Computed values

With ωB97M-V//ωB97X-D3(BJ), we obtain for the gas-phase dissociative ionization e⁻ + MoCpF → MoCp⁺ + F + 2 e⁻ (remark: not checked against measurements) an E_th (thermochemical, 0 K) of 12.25 eV. With CCSD(T)//ωB97X-D3(BJ), we obtain for the reaction BHF2(g) + e⁻ → BHF(g) + F⁻(g) (remark: not checked against measurements) an E_th (thermochemical, 0 K) of 4.07 eV. With B2GP-PLYP-D3(BJ)//ωB97X-D3(BJ), we obtain for ScCl2(PH3)⁻ formation by electron attachment to gas-phase ScCl3(PH3) with loss of a neutral chlorine atom (remark: not checked against measurements; a ground state's spin is unsure) an E_th (thermochemical, 0 K) of 4.68 eV. Calculations on the gas-phase dissociative electron attachment e⁻ + Se(NH2)(OiPr) → Se(OiPr)⁻ + NH2 with PBE0-D3(BJ)//ωB97X-D3(BJ) (remark: not checked against measurements) yield an E_th (thermochemical, 0 K) of 0.78 eV. Calculations on the gas-phase dissociative ionization e⁻ + Ta(CH2Ph)Cl4 → TaCl4 + CH2Ph⁺ + 2 e⁻ with ωB97M-V//ωB97X-D3(BJ) (remark: not checked against measurements) yield an E_th (thermochemical, 0 K) of 9.15 eV. Calculations on the gas-phase dissociative electron attachment e⁻ + RhMe(CO)3 → RhMe(CO)2⁻ + CO with r²SCAN-D4//ωB97X-D3(BJ) (remark: not checked against measurements) yield an E_th (thermochemical, 0 K) of 0.11 eV. With r²SCAN-D4//ωB97X-D3(BJ), we obtain for the reaction VOCl3(g) + e⁻ → VCl3(g) + O⁻(g) (remark: not checked against measurements) an E_th (thermochemical, 0 K) of 4.64 eV. With ωB97M-V//ωB97X-D3(BJ), we obtain for the gas-phase ion-pair dissociation e⁻ + IrO2Cl2 → IrOCl2⁺ + O⁻ + e⁻ (remark: not checked against measurements) an E_th (thermochemical, 0 K) of 11.24 eV.